HgPd [P213], (001) face, 5.2 Å thick layer by SevenNet-l3i5 (machine-learned potential) → surface energy σ 0.67 J m⁻²
AgBiSF2 [Cmcm], (100) surface, 3.8 Å film by HSE06 → calculated VBM–CBM gap 4.22 eV
VNaF4 [P21/c], (001) face, 7.3 Å thick layer by r2SCAN → calculated VBM–CBM gap 0.81 eV
Sn2ZnNi4Y [R-3m] by r2SCAN+rVV10 → calculated VBM–CBM gap 0.00 eV